DFT results

Sc10C3Sb4 (I4/mmm, no. 139) / r²SCAN / net magnetization 0.00 μ_B/atom